First-principles data

Crystal; Method; Remark; Adsorption energy E_ads (negative = bound) [eV]; Formation energy referenced to gas-phase CH4 and H2 [eV]
CH3CHCH2 adsorbed on Al/Cu-terminated η2-CuAl(001) (axes b < c < a); RPBE//rev-vdW-DF2; the same calculation in rev-vdW-DF2 missed its lab check; -0.57; 2.47